trigonal TiMoSTe$_3$ in P3m1, Ta-on-Ti substitution, 1-in-4 replacement; r2SCAN; M$_{tot}$ per cell: 1.043 μ_B; largest local magnetic moment (spin contribution): 0.208 μ_B
triclinic ordered In$_{0.25}$Ga$_{0.375}$Al$_{0.375}$Sb in P1, neutral O interstitial, 32 atoms/cell; HSE06; calculated max. energy gap near E$_F$: 0.790 eV; calculated E$_{gap}$ (HOMO-LUMO): 0.790 eV
hexagonal Re$_3$CdGe$_2$ in P6/mmm; PBEsol; single-crystal elastic constant C33: 320.8 GPa; single-crystal elastic constant C44: 60.84 GPa; Poisson's ratio from the Hill-averaged bulk and shear moduli: 0.310; aggregate compressional wave velocity V$_P$: 4.951 km/s; v$_t$ (polycrystal): 2.598 km/s; θ$_D$ from the mean sound velocity: 332.1 K
HfZrAg in P4/nmm, (100) surface, 7.7 Å film; r2SCAN+rVV10+SOC (remark: doubtful: it includes the strain energy of another functional's geometry); surface energy per unit area: 1.99 J m⁻²
(0 1 0)-oriented orthorhombic TiPtSi$_2$ surface in Pmn2$_1$, 5.6 Å thick; BEEF-vdW (remark: doubtful: it includes the strain energy of another functional's geometry); surface energy per unit area: 1.52 J m⁻²
Ti6Ru5Ir in Immm, Mn substituting for Ti (next to 2 Ir and 6 Ru), 1 in 12; r2SCAN; density of electronic states g(E) within roughly 0.4 eV on either side of the Fermi level: 0.267 states/eV per atom; spin polarisation in the vicinity of the Fermi level: 9.77 %; M$_{tot}$ per cell: 4.737 μ_B; largest local magnetic moment (spin contribution): 4.049 μ_B
(0 1 0)-oriented orthorhombic ordered Sc$_{0.4}$In$_{0.2}$Al$_{0.4}$N surface in Imm2, 4.4 Å thick; PBEsol; EA: 2.50 eV
dreyerite (BiVO$_4$), (1 0 0) face, 11.0 Å thick; LDA (remark: doubtful: it includes the strain energy of another functional's geometry); surface energy per unit area: 0.55 J m⁻²
orthorhombic HfPd$_6$Zn$_5$ in Cmmm; BEEF-vdW; density of electronic states g(E) within roughly 0.4 eV on either side of the Fermi level: 0.347 states/eV per atom
tetragonal LaTiPO in P4/nmm; r2SCAN; density of electronic states g(E) within roughly 0.4 eV on either side of the Fermi level: 0.458 states/eV per atom
trigonal TaSnS$_2$Se$_2$ in P-3m1, Br-on-S substitution, 1-in-8 replacement; rev-vdW-DF2; density of electronic states g(E) within roughly 0.4 eV on either side of the Fermi level: 0.437 states/eV per atom
tetragonal Ge$_3$C$_2$ in I-4m2; PBEsol; density of electronic states g(E) within roughly 0.4 eV on either side of the Fermi level: 0.169 states/eV per atom
PbCdI4 in C2/m, sheet, 2 layers; SCAN+rVV10; EA: 3.86 eV
rhombohedral Na$_4$AgI$_5$ in R-3m; HSE06; lattice parameter a: 4.539 Å; unit cell dimension c: 55.52 Å
orthorhombic ordered W$_{0.25}$Mo$_{0.75}$C in Pmn2$_1$; HSE06; density of electronic states g(E) within roughly 0.4 eV on either side of the Fermi level: 0.148 states/eV per atom
Cd$_2$HgTe$_3$, film, in (100) orientation,, ~14 Å slab cut parallel to the {11-20} planes of the hexagonal parent structure; r2SCAN; ionization potential (IP): 5.33 eV